{"formula": "hafnium titanate", "sg": "Pc", "xc": "PBEsol", "Hf–neighbour distance averaged over the 7 closest atoms [angstrom]": 2.133}
{"formula": "HZO", "sg": "P2_1", "xc": "PBE", "Hf–neighbour distance averaged over the 7 closest atoms [angstrom]": 2.163}